Relaxed structures from a DFT study of the aqueous oxidation of the In-Sb bond of InCl2(H2O)-SbH2 (a cluster model of InSb) by Br2; 3 further explicit waters

They can include metastable forms and fragments. Learned potentials proposed many of the starting structures.

The products' complex (2 Br, 2 Cl, 10 H, 1 In, 4 O and 1 Sb atoms, singlet), relaxed in B3LYP-D4 in a continuum of water:
20
pbc="F F F"
O -0.123 -0.241 1.002
In 0.26 0.918 -0.943
Cl 0.552 2.682 -2.633
Cl 2.687 0.287 -0.684
Sb 2.554 -2.715 -0.309
Br 2.998 -5.377 -0.228
Br -0.518 -1.09 -2.413
O 0.659 2.531 0.666
O -2.794 0.024 1.369
O -1.878 1.665 -0.584
H -1.086 -0.268 1.237
H 0.687 2.154 1.562
H 3.006 -2.689 -1.964
H 4.176 -2.422 0.177
H -3.134 0.4 2.198
H 0.182 -1.164 0.995
H -2.365 1.117 0.083
H -2.436 1.686 -1.379
H -3.391 -0.71 1.151
H -0.036 3.21 0.697

The reactants' complex (2 Br, 2 Cl, 10 H, 1 In, 4 O and 1 Sb atoms, singlet), relaxed in B3LYP-D4 in a continuum of water:
20
pbc="F F F"
O -2.221 0.869 -0.397
In 0.048 1.499 -0.656
Cl 0.319 -0.252 -2.424
Cl -0.743 3.441 -1.946
Sb 0.952 1.348 1.977
Br 3.684 -2.189 2.55
Br 1.809 -2.434 1.104
O 2.333 2.303 -1.369
O -0.23 -2.625 -0.417
O -2.294 -1.432 0.982
H -2.29 0.007 0.104
H 3.009 1.654 -1.112
H -0.449 0.468 2.442
H 0.163 2.838 2.323
H -0.266 -3.5 -0.836
H -2.701 0.732 -1.23
H -1.587 -1.948 0.532
H -1.917 -1.198 1.845
H -0.056 -1.985 -1.144
H 2.439 2.405 -2.329

The reactants' complex (2 Br, 2 Cl, 10 H, 1 In, 4 O and 1 Sb atoms, singlet), relaxed in B3LYP-D4 in a continuum of water:
20
pbc="F F F"
O -2.763 -1.692 -1.327
In -0.532 -0.749 -0.919
Cl 0.211 -2.087 -2.831
Cl -1.346 1.374 -1.949
Sb -0.462 -1.198 1.828
Br 3.498 -1.418 -0.114
Br 5.145 -2.953 0.663
O 1.711 0.24 -0.911
O 1.674 2.058 0.99
O -1.024 2.564 1.064
H -3.394 -1.353 -0.67
H 2.006 0.649 -1.742
H -1.323 -2.675 1.636
H -1.942 -0.333 1.997
H 1.937 1.635 1.822
H -3.151 -1.463 -2.189
H -1.442 1.886 1.619
H -1.24 2.29 0.15
H 0.71 2.259 1.095
H 1.73 0.966 -0.211
